Computed values

r2SCAN+D3(BJ)+SOC gives Si_As (next to 3 Ga and 1 In) in As3GaIn3P [P3m1] (sublattice concentration 1/12) (remark: doubtful: it includes the strain energy of another functional's geometry) a ΔE_sub of 1.50 eV. r2SCAN-L predicts that W_Zr in Al3Zr2 [Fdd2] (sublattice concentration 1/12) (remark: doubtful: it includes the strain energy of another functional's geometry) has a ΔE_sub of 1.41 eV.